compound	symmetry	case	theory	remark	result	measured
Nb3VN4(11-20) surface	No. 156	6.2 Å thick layer	HSE12+SOC	-	valence band maximum below the vacuum level 4.23 eV	-
ScPtAg	No. 129	-	DFT-r2SCAN	-	density of electronic states g(E) within roughly 0.2 eV on either side of the Fermi level 0.497 states/eV per atom	-
In2SSeTe	Cm	sheet, 2 layers	TASK	doubtful	valence band maximum below the vacuum level 5.00 eV	-
Zr5S8	No. 166	Cl_S defect (4-fold site), 1 of 32 replaced	DFT (LDA)	doubtful: it includes the strain energy of another functional's geometry	substitution energy E_sub 0.42 eV	-
CdZn7S6Te2	No. 8	neutral V_S defect (site 4 of 4), 32-atom supercell, referenced to the pure elements	DFT-r2SCAN	-	energy of formation 4.10 eV	-
Mg3PdCu	No. 63	neutral Cu_Mg defect (site 2 of 3), cell size N_atoms = 30	DFT-PBEsol	-	density of electronic states g(E) within roughly 0.4 eV on either side of the Fermi level 0.339 states/eV per atom	-
tetragonal Heusler Rh2CoSb	-	-	DFT-r2SCAN	-	lattice parameter along the a axis 4.025 angstrom; c lattice constant 7.194 angstrom	a = 5.71 Å (tetragonally distorted Heusler, axis of the distorted Heusler cell)
Hf5CN4	I4/mmm	(001) surface, 11.3 Å film	N12	-	density of electronic states g(E) within roughly 0.2 eV on either side of the Fermi level 0.335 states/eV per atom	-